Simulation summary

rearranged form of bare monoclinic HfO2(001), recoil ejection of O from the surface, kick along the outward normal to the O atom, which has 2 O-Hf bonds to the surface and is outermost, 1.06 nm² cell at 0 K, one trajectory after a recoil of 10.43 eV by r2SCAN molecular dynamics → rise of the O (at 68.89 fs) 3.57 Å
initially bare TiN(100), then modified (N replaced by O: 5.6 per nm²), recoil ejection of O from the surface, kick along the outward normal to the O atom, which has 5 O-Ti bonds to the surface and lies 0.16 Å below the highest atom, 0.71 nm² cell at 0 K, one trajectory after a recoil of 9.549 eV by r2SCAN molecular dynamics → rise of the O (at 5.07 fs) 0.54 Å, rise of the O (at 10.37 fs) 1.08 Å, rise of the O (at 15.19 fs) 1.52 Å, rise of the O (at 21.84 fs) 2.05 Å, rise of the O (at 29.98 fs) 2.58 Å, rise of the O (at 38.12 fs) 3.03 Å